DFT results

* gas-phase dissociation SnMe3(NCO)⁺ → SnMe3⁺ + NCO: ωB97M-V//ωB97X-D3(BJ) (remark: not checked against measurements) dissociation energy at 0 K 1.30 eV
* gas-phase dissociation HfCl3(OiPr)⁻ → HfCl2(OiPr) + Cl⁻: ωB97M-V//ωB97X-D3(BJ) (remark: not checked against measurements) dissociation energy at 0 K 2.35 eV